First-principles data

LuInI6 in C2
functional: r2SCAN+rVV10 shifted to the HSE06 gap
refractive index at 589 nm (nearly perpendicular to the ab plane): 2.31
refractive index at 589 nm (at 3° from a): 2.42
refractive index at 589 nm (along b): 2.42

K2Se3 in Cmc2_1
functional: r2SCAN+rVV10 shifted to the HSE06 gap
refractive index at 589 nm (along a): 3.45
refractive index at 589 nm (along b): 2.16
refractive index at 589 nm (along c): 2.51